First-principles data

rhombohedral MnBi3Ag3Se8 (space group R-3m); r2SCAN+rVV10; ρλ product along the least favorable axis: 50.6 ×10⁻¹⁶ Ω m²; current spin polarization: 49 %
tetragonal Sn4Pt3IrLa2 (space group P-4m2); r²SCAN; ρλ product along the least favorable axis: 46.0 ×10⁻¹⁶ Ω m²